Calculated properties

compound & space group & case & method & remark & nearest-neighbor distance averaged over all atoms [Å] & extent of the slab's atomic coordinates along the surface normal [Å] & minimum atomic pair distance r$_{min}$ [Å] \\
\hline
MnGa$_2$O$_4$ (manganese gallate) & C2/m & (110) surface, t$_{film}$ = 8.6 Å & HSE06 & not the ground state & 1.873 & 7.391 & 1.794 \\
AuCa$_6$Sb$_2$ (10$\bar{1}$0) & P$\bar{6}$2m & t$_{film}$ = 14.2 Å & r2SCAN & - & 3.131 & 12.48 & 3.046 \\